Calculated properties

ordered Mg$_{0.2}$Cd$_{0.8}$Se (I$\bar{4}$) was studied in AMSET without the carriers' screening of phonons (r2SCAN's bands fitted to HSE06's, with spin-orbit coupling), where its electron mobility at 600 K (AMSET) equals 108 cm²/(V s), its maximum n-type power factor at 600 K (AMSET) equals 3.6 μW/(cm K²), its Seebeck coefficient calculated with AMSET at 600 K and an electron concentration of 10¹⁹ cm⁻³ equals -160 μV K⁻¹, its maximum n-type thermoelectric figure of merit at 600 K for an assumed κ$_{L}$ equals 0.18, its electron mobility μ$_{e}$ at 600 K along the second-highest-mobility axis (AMSET) equals 108 cm²/(V s) and its Fröhlich scattering rate for electrons in the pristine material at 600 K equals 100.2 per ps.
Tl2HfTe3 (P21/m) (temperature: 600, carriers: electrons, doping: 19) was studied in AMSET, without screening, in r2SCAN with spin-orbit coupling, where its electron mobility at 600 K (AMSET) equals 9 cm²/(V s), its Seebeck coefficient calculated with AMSET at 600 K and an electron concentration of 10¹⁹ cm⁻³ equals 50 μV K⁻¹ and its maximum n-type power factor at 600 K (AMSET) equals 6.3 μW/(cm K²).